First-principles data

| formula | system | functional | remark | result |
|---|---|---|---|---|
| 4H-carborundum | Zr replacing Si (ZrSi), 4H, Si(k) site, neutral charge state | DFT-PBEsol | from a small supercell, whose images affect the defect strongly | distance from Zr to C (the 3 nearest C) 2.09 Å; stretching force constant between Zr and C (the 3 nearest C) 14.0 eV/Å²; distance from Zr to C (the 4th nearest C) 2.13 Å; stretching force constant between Zr and C (the 4th nearest C) 12.1 eV/Å² |
| Ni migration along the Σ5 (210)[001] symmetric tilt grain boundary in fcc Ag | - | DFT-PBEsol | the same calculation in r2SCAN missed its lab check; may depend on the cell's width | migration barrier of the Ni interstitial or interstitialcy (along [001]) 0.79 eV; migration barrier of the Ni interstitial or interstitialcy (along [1-20]) 0.90 eV |
| polar orthorhombic (Pca21) Hf0.5Zr0.5O2 with Ce on 9.38% of the cation sites | stress-free, one quasi-random Zr15Hf14Ce3O64 cell, uniform polarization reversal with oxygen crossing the cation planes, through Pbcm | HSE06 on r2SCAN+rVV10 geometries | - | calculated band gap (at the transition state) 3.89 eV |
| reaction chain-C6* → CCCCC* + C* on Si-terminated C54-TiSi2(111) | chain-C6: a chain of bare carbon atoms | optB88-vdW//rev-vdW-DF2 | the same calculation in rev-vdW-DF2 missed its lab check; the surface itself rearranges | activation barrier from the adsorbed reactant 1.21 eV |